Calculated properties

3C-SiC (space group F-43m) doped with 1.8×10²¹ cm⁻³ Ga occupying 3.7% of the C sites, periodic charge-neutral doping, pristine r2SCAN lattice constants, SOC not included by TASK on r2SCAN geometries (remark: not checked against measurements; the valence band edge is ill-defined) -> calculated mean energy of the lowest majority-spin impurity band in the gap (above the valence band edge) 0.42 eV, calculated bottom of the lowest majority-spin impurity band in the gap (above the valence band edge) -0.08 eV, calculated top of the lowest majority-spin impurity band in the gap (above the valence band edge) 1.52 eV, occupied fraction of the lowest majority-spin defect band in the energy gap 100 %, share on Ga of the lowest majority-spin impurity band in the gap 33 %, share on Ga's neighbors of the lowest majority-spin impurity band in the gap 27 %
free-standing (001) slab of polar orthorhombic (Pca21) Hf0.5Zr0.5O2 with 8 cation layers, each surface loses 2 O per 26 Å² cell and gains 2 F per atom lost, polar direction c, Hf and Zr ordered in alternate layers, face polarities refer to the film as cut by LDA on r2SCAN+rVV10 geometries (remark: not checked against measurements; the film left that phase as it relaxed, and what it became depends on the search; rough, as the bare film leaves this phase) -> ΔE per O → 2 F exchange vs. the bare slab (HF in, H2O out, negative if favorable) -2.998 eV
Si-H bond cleavage in SiH2(GeH3)-H (a cluster model of SiGe) by F⁻ in aqueous solution, extra explicit waters: 3, etchant: 1 M, mechanism: associative by DLPNO-CCSD(T)/CBS//B3LYP-D4 plus ωB97M-V/SMD solvation (remark: this method missed its lab check) -> G(reactant complex) − G(separated reactants) at 25 °C 36.3 kJ/mol, relative Gibbs energy of TS1 (Si-F formation, 25 °C, separated reactants taken as zero) 59.0 kJ/mol, ΔG(separated reactants → intermediate adduct) at 25 °C 47.5 kJ/mol, G_rel of the second TS (Si–H bond rupture with H transfer, 25 °C, zero at the isolated reactants) 124.5 kJ/mol, Gibbs free energy of the product complex relative to the separated reactants at 25 °C -23.1 kJ/mol
neutral C atom interacting with a neutral Cs atom in vacuum, lowest state found, repulsive part of V(R), classical collision of moving Cs with stationary C, lab-frame projectile energy by scalar-relativistic r2SCAN (remark: not checked against measurements) -> S_n(E = 1207 eV) 577 eV Å², S_n(E = 3620 eV) 965 eV Å², S_n(E = 12065 eV) 1490 eV Å², S_n(E = 36196 eV) 1930 eV Å²
bare (110)-oriented molybdenum surface, reacted GaCl3 (split into Ga (on Mo) and 3 × Cl (on Mo)), at a coverage of 0.89/nm² by r2SCAN on r2SCAN+rVV10 geometries (remark: other products may be lower) -> work function Φ of the adsorbate/substrate system 4.46 eV
Pca2_1 ZrO2:(Ga,Sc) with 3.12% Ga and 3.12% Sc on the cation sublattice and 1.56% charge-compensating V_O on the O sublattice, 0 GPa, Zr30GaScO63 quasirandom supercell, single configuration by r2SCAN (remark: not checked against measurements) -> average ion-clamped dielectric constant ε_∞ 4.98
polar orthorhombic Hf0.5Zr0.5O2 (space group 29) with cation-site Ga at 6.25% and compensating O vacancies on 1.56% of the O sublattice, film orientation (111), biaxial strain +1%, one Hf15Zr15Ga2O63 SQS, switching path: uniform, via Pbcm, oxygen through the cation planes by PBEsol (remark: not checked against measurements) -> ferroelectric switching barrier 149.3 meV per formula unit, end-point energy difference of the switching path (final minus initial) at fixed dopant arrangement 8.8 meV per formula unit, spontaneous polarization P_s (half the switched charge along c) 71.7 μC cm⁻²
aqueous conversion of [Pb(NH3)(OH)(H2O)2]⁺ (seesaw, singlet) to [Pb(NH3)(OH)(H2O)]⁺ (trigonal pyramidal, singlet), water in the balanced reaction taken as liquid by ωB97M-V/SMD//B3LYP-D4 with 12 explicit outer waters and a learned potential's vibrations (remark: not checked against measurements; unsure by about 10 kJ/mol) -> standard free energy change ΔG° at 25 °C 11.0 kJ/mol
SiC (P63mc, No. 186), two-layer Shockley-type stacking fault with the Zhdanov sequence (6,2) on (0001), 4H crystal, layers counted towards the silicon face in Zhdanov notation, 3% elongation along the plane normal, stress kept at that value and its work included in the energy by PBEsol on r2SCAN geometries (remark: not checked against measurements) -> planar fault energy 40.6 mJ/m²
C at the Σ13 (320)[001] symmetric tilt grain boundary in fcc Cu, one solute atom per 0.69 nm² by r2SCAN (remark: not checked against measurements) -> ΔE_FS, interstitial solute from bulk Cu to the cleaved surface, solute not relocated after cleavage (negative if bound) -0.71 eV
Rh (Fm-3m, No. 225), under [111] uniaxial compressive stress by PBEsol (remark: not checked against measurements; in r2SCAN an instability sets in before the peak) -> theoretical compressive strength at the first true-stress peak 81.9 GPa, engineering compressive strain at the ideal compressive strength 15.1 %
reaction Ru(hfac)2* + O* → Ru(hfac)* + CF3C(O)2CHC(CF3)O* on Ru(0001), hfac: hexafluoroacetylacetonate by r2SCAN+rVV10//rev-vdW-DF2 (remark: the same calculation in rev-vdW-DF2 missed its lab check; close to its periodic image, so may depend on the cell's size; only an estimate, as no saddle converged) -> activation barrier with respect to the separately adsorbed reactants 3.46 eV